{"compound": "MgZnBiI", "space_group": "P3m1", "method": "SevenNet-0 (machine-learned potential)", "remark": "doubtful: it relaxed to a cell whose proportions differ from the given one's by over 8%", "formation energy [eV/atom]": -0.27}
{"compound": "ordered Ta0.4Nb0.6N", "space_group": "Cm", "method": "DFT-PBEsol", "remark": "doubtful: it includes the strain energy of another functional's geometry", "formation energy [eV/atom]": -1.37}
{"compound": "ordered Cd0.5Zn0.5O", "space_group": "P3m1", "system": "+0.5% biaxial strain in the (0001) plane", "method": "DFT-PBE", "remark": "without LO-TO splitting", "highest zone-center phonon [cm-1]": 504}
{"compound": "Cr2SbTe", "space_group": "P-6m2", "system": "-2.4% biaxial strain in the (0001) plane", "method": "r2SCAN+rVV10", "density of states within about 0.2 eV of the Fermi level [states/eV per atom]": 0.298, "mean Fermi velocity [10⁵ m/s]": 4.309, "spin polarisation near the Fermi level [%]": 88.55, "largest spin moment on one atom [μB]": 3.629, "energy relative to the unstrained cell [meV/atom]": 10.32, "mean in-plane stress, positive in tension [GPa]": -3.075}
{"compound": "AgCuAl2", "space_group": "Cm", "system": "-0.8% uniaxial strain along [001]", "method": "DFT-PBE", "density of states within about 0.2 eV of the Fermi level [states/eV per atom]": 0.323, "mean Fermi velocity [10⁵ m/s]": 9.986, "energy relative to the unstrained cell [meV/atom]": 0.333, "uniaxial stress, positive in tension [GPa]": -0.830}
{"compound": "Nb3VO8", "space_group": "P2/m", "system": "-4.5% biaxial strain in the (001) plane", "method": "r2SCAN+rVV10", "density of states within about 0.4 eV of the Fermi level [states/eV per atom]": 0.320, "spin polarisation near the Fermi level [%]": 33.43, "largest spin moment on one atom [μB]": 1.739}
{"compound": "BiScO3", "space_group": "R3c", "method": "DFT-HSE06", "theoretical band gap [eV]": 4.20}
{"compound": "ordered Sn0.5Si0.5O2", "space_group": "Cmmm", "system": "+3.6% shear strain between [100] and [001]", "method": "r2SCAN+D3(BJ)", "remark": "doubtful: it includes the strain energy of another functional's geometry", "energy relative to the unstrained cell [meV/atom]": 8.152}